Calculated properties

Task: estimate the r2SCAN meta-GGA result for orthorhombic Mn1 Nb1 P1 (Pnma).
Answer: net moment 0.0 μB per atom